According to HSE, Al_Sn in orthorhombic Ti3Sn7O20 [Cmmm, No. 65] (Wyckoff position 2c at (0.5, 0, 0.5)) (remark: further charges may be stable) has a transition level above valence band (0/-1) of 0.43 eV and a transition level below conduction band (0/-1) of 3.28 eV.